Calculated properties

gaseous HfO(OH), name: hydroxooxohafnium by binary-encounter-Bethe (BEB) theory on G0W0 levels//ωB97X-D3(BJ) (remark: not checked against measurements) → total electron-impact ionization cross section at 8 eV 0.101 Å², total electron-impact ionization cross section at 10 eV 0.498 Å², total electron-impact ionization cross section at 12 eV 1.09 Å², total electron-impact ionization cross section at 15 eV 2.43 Å², total electron-impact ionization cross section at 20 eV 4.33 Å², total electron-impact ionization cross section at 30 eV 6.62 Å²
gaseous BMe(NH3), name: ammine(methyl)boron by binary-encounter-Bethe (BEB) theory on G0W0 levels//ωB97X-D3(BJ) (remark: not checked against measurements) → total electron-impact ionization cross section at 8 eV 0.821 Å², total electron-impact ionization cross section at 10 eV 1.69 Å², total electron-impact ionization cross section at 12 eV 2.37 Å², total electron-impact ionization cross section at 15 eV 3.47 Å², total electron-impact ionization cross section at 20 eV 5.33 Å², total electron-impact ionization cross section at 30 eV 7.97 Å²
gaseous Ni(dmamp), name: (1-dimethylamino-2-methyl-2-propoxo)nickel by binary-encounter-Bethe (BEB) theory on Hartree-Fock orbitals with an ωB97M-V threshold (remark: not checked against measurements; Hartree-Fock's electronic state differs from DFT's, so it's rougher) → total electron-impact ionization cross section at 8 eV 0.689 Å², total electron-impact ionization cross section at 10 eV 1.60 Å², total electron-impact ionization cross section at 12 eV 2.43 Å², total electron-impact ionization cross section at 15 eV 4.05 Å², total electron-impact ionization cross section at 20 eV 8.04 Å², total electron-impact ionization cross section at 30 eV 14.4 Å²
gaseous TiCl(OH), name: chloro(hydroxo)titanium by binary-encounter-Bethe (BEB) theory on G0W0 levels//ωB97X-D3(BJ) (remark: not checked against measurements) → total electron-impact ionization cross section at 8 eV 0.0295 Å², total electron-impact ionization cross section at 10 eV 0.231 Å², total electron-impact ionization cross section at 12 eV 0.598 Å², total electron-impact ionization cross section at 15 eV 2.13 Å², total electron-impact ionization cross section at 20 eV 4.35 Å², total electron-impact ionization cross section at 30 eV 7.14 Å²
gaseous RhCp(CO)(SMe2), name: carbonyl(cyclopentadienyl)(dimethyl sulfide)rhodium by binary-encounter-Bethe (BEB) theory on G0W0 levels//ωB97X-D3(BJ) (remark: not checked against measurements) → total electron-impact ionization cross section at 8 eV 0.469 Å², total electron-impact ionization cross section at 10 eV 1.94 Å², total electron-impact ionization cross section at 12 eV 3.89 Å², total electron-impact ionization cross section at 15 eV 7.42 Å², total electron-impact ionization cross section at 20 eV 14.5 Å², total electron-impact ionization cross section at 30 eV 24.4 Å²
gaseous W(OMe)2, name: dimethoxotungsten by binary-encounter-Bethe (BEB) theory on G0W0 levels//ωB97X-D3(BJ) (remark: not checked against measurements; a ground state's spin is unsure) → total electron-impact ionization cross section at 8 eV 0.599 Å², total electron-impact ionization cross section at 10 eV 1.80 Å², total electron-impact ionization cross section at 12 eV 2.93 Å², total electron-impact ionization cross section at 15 eV 4.89 Å², total electron-impact ionization cross section at 20 eV 8.17 Å², total electron-impact ionization cross section at 30 eV 12.6 Å²
gaseous Ir(acac)(C4H6), name: (acetylacetonato)(butadiene)iridium by binary-encounter-Bethe (BEB) theory on G0W0 levels//ωB97X-D3(BJ) (remark: not checked against measurements) → total electron-impact ionization cross section at 8 eV 0.227 Å², total electron-impact ionization cross section at 10 eV 1.69 Å², total electron-impact ionization cross section at 12 eV 3.63 Å², total electron-impact ionization cross section at 15 eV 7.35 Å², total electron-impact ionization cross section at 20 eV 14.7 Å², total electron-impact ionization cross section at 30 eV 25.2 Å²
gaseous Sc(OH)2, name: dihydroxoscandium by binary-encounter-Bethe (BEB) theory on G0W0 levels//ωB97X-D3(BJ) (remark: not checked against measurements) → total electron-impact ionization cross section at 8 eV 0.479 Å², total electron-impact ionization cross section at 10 eV 0.903 Å², total electron-impact ionization cross section at 12 eV 1.36 Å², total electron-impact ionization cross section at 15 eV 2.52 Å², total electron-impact ionization cross section at 20 eV 4.24 Å², total electron-impact ionization cross section at 30 eV 6.40 Å²
gaseous Mo(EtCp)2, name: bis(ethylcyclopentadienyl)molybdenum by binary-encounter-Bethe (BEB) theory on G0W0 levels//ωB97X-D3(BJ) (remark: not checked against measurements) → total electron-impact ionization cross section at 8 eV 1.09 Å², total electron-impact ionization cross section at 10 eV 3.15 Å², total electron-impact ionization cross section at 12 eV 5.49 Å², total electron-impact ionization cross section at 15 eV 10.7 Å², total electron-impact ionization cross section at 20 eV 20.1 Å², total electron-impact ionization cross section at 30 eV 33.1 Å²
gaseous HfHCl2, name: dichlorohydridohafnium by binary-encounter-Bethe (BEB) theory on G0W0 levels//ωB97X-D3(BJ) (remark: not checked against measurements) → total electron-impact ionization cross section at 8 eV 0.00863 Å², total electron-impact ionization cross section at 10 eV 0.269 Å², total electron-impact ionization cross section at 12 eV 0.607 Å², total electron-impact ionization cross section at 15 eV 2.43 Å², total electron-impact ionization cross section at 20 eV 5.55 Å², total electron-impact ionization cross section at 30 eV 9.21 Å²